Within r²SCAN, a substitutional Gd impurity at the B site in c-BP is found to have a Bader charge of the Gd atom in charge state +1 of 1.50 e and a Bader charge of the Gd atom in charge state 0 of 1.49 e.